formula	symmetry	functional	result
CaLiSb2	I4/mmm, no. 139	optB88-vdW	density of electronic states g(E) within roughly 0.2 eV on either side of the Fermi level 0.529 states/eV per atom
PtAuPb2	P-3m1, no. 164	DFT-HSE06	density of electronic states g(E) within roughly 0.2 eV on either side of the Fermi level 0.389 states/eV per atom; Fermi-surface average of v_F 9.844 10⁵ m/s